DFT results

Compound	Space group	Theory	Result
La-Mg-Pt compound La₃MgPt	C2/m	r²SCAN	DOS at the Fermi level (SOC included) 0.90 per eV per atom; cohesive energy per atom with spin-orbit coupling (SOC) 4.22 eV/atom
Nb14AlSn	P4/mmm	r²SCAN	DOS at the Fermi level (SOC included) 0.98 per eV per atom
Ca-Pd-Sn compound CaPdSn	Pnma	r²SCAN	DOS at the Fermi level (SOC included) 0.38 per eV per atom
YPuAs2	R-3m	r²SCAN	DOS at the Fermi level (SOC included) 0.20 per eV per atom
Hf-Ru-Cu compound Hf₄Ru₃Cu	Pmmm	r²SCAN	DOS at the Fermi level (SOC included) 0.45 per eV per atom; cohesive energy per atom with spin-orbit coupling (SOC) 6.45 eV/atom
silver hafnium sulfide Ag₃HfS₄	P4̄3m	r2SCAN+rVV10	DOS at the Fermi level (SOC included) 0.73 per eV per atom
TlSn2Cl6	C2/m	r2SCAN+rVV10	DOS at the Fermi level (SOC included) 0.14 per eV per atom
La-Mg-In-Sn compound LaMgInSn	Pmmm	r²SCAN	DOS at the Fermi level (SOC included) 0.43 per eV per atom